DFT results

alpha-cristobalite SiO₂ (101) surface carrying 4.9 × 10¹⁴ single silanols/cm², band of the Si-O stretch of O bonded to Si and Ta (mixed with the motion of the slab's own bonds; one mode per cell) at the reacting site before the step Ta-O-H* + HfCl4 → Ta-O-HfCl3* + HCl (earlier: TaCl5 binds at O-H and loses Cl as HCl, then H2O replaces the grafted group's Cl with OH, releasing HCl (four times)), 1.6 nm² cell
functional: PBEsol
remark: such values missed their lab check in r2SCAN+rVV10
harmonic wavenumber: 1019 cm-1